{"compound": "CdInGaSiO6", "space_group": "R3", "method": "DFT (PBEsol)", "one-third of the trace of the high-frequency dielectric tensor": 4.525, "static refractive index n(0) averaged over directions": 2.127}
{"compound": "monoclinic Ga2S2Te", "space_group": "Cc", "method": "r2SCAN meta-GGA", "one-third of the trace of the high-frequency dielectric tensor": 6.325, "static refractive index n(0) averaged over directions": 2.515}
{"compound": "monoclinic Zn3SSeTe", "space_group": "Cm", "system": "applied [001]–[010] shear of +3.38%", "method": "DFT (PBEsol)", "remark": "doubtful", "one-third of the trace of the high-frequency dielectric tensor": 7.663, "static refractive index n(0) averaged over directions": 2.768}
{"compound": "trigonal KNaSbH", "space_group": "P3m1", "method": "r2SCAN meta-GGA", "one-third of the trace of the high-frequency dielectric tensor": 5.082, "static refractive index n(0) averaged over directions": 2.254}